Computed values

We ran r2SCAN ΔSCF on r2SCAN+rVV10 geometries on a C atom (in C4H12N, which has no bond to the surface; bonded to 2 H and 2 C; one of 2 alike) of reacted BuNH2 (turned into C4H12N (with H from the slab, with no bond to the surface)) on surface-hydroxylated anatase TiO2(001) (4.7 OH_t/nm²) (surface coverage 0.78 nm⁻²) (remark: not checked against measurements; the real surface's full reconstruction is left out; other products may be lower) and found that its core-level C 1s binding-energy shift (relative to C bonded to 2 H and 2 C in gaseous BuNH2, 1.52 and 1.52 Å from its heavy neighbours) is 0.04 eV, its initial-state part of the C 1s shift (relative to C bonded to 2 H and 2 C in gaseous BuNH2, 1.52 and 1.52 Å from its heavy neighbours) is 1.04 eV and its final-state (screening) part of the C 1s shift (relative to C bonded to 2 H and 2 C in gaseous BuNH2, 1.52 and 1.52 Å from its heavy neighbours) is -1.00 eV. We ran r2SCAN+rVV10 on the etch step (*Si)SiF3 + *Ge-F → *Si + *Ge + SiF4(g) (SiF4 leaving, with a neighbour's F; once the site has reacted with 2 F2; Ge in place of one of the site's Si neighbours) on silicon (100)-(2×1) with a single fluorine on each dimer atom (periodic surface cell, 1.18 nm² in area) (remark: this method missed its lab check on desorption) and found that its reaction energy (to the separated products) is 0.11 eV and its desorption energy of the gaseous product is 0.43 eV. We ran RPBE on rescaled PBEsol geometries on the (530) face of tungsten disilicide (C11b structure, unreconstructed, vicinal to (110)) (remark: not checked against measurements) and found that its work function is 4.44 eV. We ran PBE0-D3(BJ)//ωB97X-D3(BJ) on the gas-phase dissociative electron attachment e⁻ + WOF4(OMe2) → WOF4⁻ + Me2O (remark: not checked against measurements) and found that its thermochemical threshold energy at 0 K is -1.48 eV. When the reaction Si-N + HBr → Si-Br + H-N of one molecule with one Si-N bond in amorphous-phase Si2N2O (at one 1.87 Å bond picked for a low product, with the attacked Si bonded to 1 O and 3 N, and the leaving N to 3 Si at angles of 89° and 153° to the bond, at the transition state) is calculated with r2SCAN+rVV10 (remark: a learned potential made the glass), the imaginary wavenumber with the rest of the glass held still is 961 cm-1, the distance from the attacked Si to the leaving N is 2.07 Å, the distance from the attacked Si to the molecule's Br is 2.68 Å, the distance from the molecule's Br to the transferred H is 1.67 Å and the distance from the leaving N to the transferred H is 1.59 Å. When the gas-phase dissociative electron attachment e⁻ + MeCN → CMe⁻ + N (parent molecule: acetonitrile) is calculated with ωB97M-V//ωB97X-D3(BJ) (remark: not checked against measurements), the thermochemical threshold energy at 0 K is 8.76 eV. When ZB AlN containing 4.17% lanthanum (cation basis) (unstressed, disorder represented by a single Al46La2N48 quasirandom cell) is calculated with r2SCAN+rVV10, the effective coordination number of Al is 4.0, the mean bond length of Al is 1.898 Å, the effective coordination number of La is 4.0, the mean bond length of La is 2.286 Å, the effective coordination number of N is 3.9 and the mean bond length of N is 1.900 Å. When Sb_2 on bare β-Mo2N-type tetragonal W2N(001) (most stable cluster geometry obtained, surface reaction not included) is calculated with RPBE (remark: the same calculation in r2SCAN+rVV10 missed its lab check; the surface is metastable, as it has a lower form), the binding energy per atom against isolated adatoms (positive if bound) is -1.05 eV, the energy to detach one atom as an isolated adatom is -2.09 eV and the binding energy per atom against free atoms (positive if bound) is 3.15 eV. We ran r2SCAN+rVV10 on a one-layer-thick CuInP2S6 sheet with a CuInP2S6-type crystal structure (biaxially strained by +2%, homogeneous polarization reversal with the lattice clamped) (remark: not checked against measurements) and found that its switching barrier is 276.98 meV per 10-atom cell. When Ag migration by the vacancy mechanism in NiSi in Pnma (on Ni's site, paired with a vacancy of Ni, axes b < a < c) is calculated with r2SCAN meta-GGA, the Bader charge of Ag (at the transition state) is -0.45 e, the magnetic moment of Ag (at the transition state) is 0.0 μB, the relaxation volume (at the transition state) is 8.8 Å³, the shortest Ag-Si distance (at the transition state) is 2.42 Å and the shortest Ag-Ni distance (at the transition state) is 2.64 Å. When ReI5 → ReI4 + I (gas phase) is calculated with B2GP-PLYP-D3(BJ)//ωB97X-D3(BJ) (remark: not checked against measurements), the bond dissociation energy at 0 K is 1.86 eV. We ran r2SCAN-D4//ωB97X-D3(BJ) on the gas-phase oxygen transfer MoCl4 + N2O → MoOCl4 + N2 (remark: the same calculation in ωB97M-V missed its lab check on activation energies) and found that its activation enthalpy at 298 K (from separated reactants, triplet path) is 104.3 kJ/mol. We ran ωB97M-V//r2SCAN+rVV10 on N2H4 on β-Si3N4(0001) with 6.0 F and 6.0 NH per nm² (molecular adsorption, coverage 0.67 nm⁻²) (remark: not checked against measurements) and found that its adsorption energy (negative if bound) is -0.52 eV. As measured, Al3Zr (Pm-3m) has a = 4.05 Å (L1_2, precipitate in Al-Li alloys). We ran DFT (PBEsol) on cubic zirconium trialuminide and found that its lattice constant a is 4.072 Å. We ran DD-PBE0 on HSE06 geometries on a C_{O} center in monoclinic hafnium oxide (charge +1, spin 1/2, on the O site with 3 Hf at a mean 2.08 Å, about C1 symmetry, nucleus: O with 3 Hf at 2.05 to 2.13 Å, 2.72 Å from the atom with the most spin) (remark: the sign means little, as η is near 1) and found that its quadrupole coupling eQVzz/h of ¹⁷O is -0.73 MHz. We ran r2SCAN+rVV10 on an unsupported 8-cation-layer (100) slab cleaved from ferroelectric o-Hf0.5Zr0.5O2 (Pca21) (clean slab, c as the polar axis, Hf layers alternating with Zr layers) (remark: not checked against measurements; the k-mesh can miss a band edge) and found that its electron affinity (from the bulk band edge, polarization's positive face) is 3.27 eV and its electron affinity (from the bulk band edge, polarization's negative face) is 3.56 eV.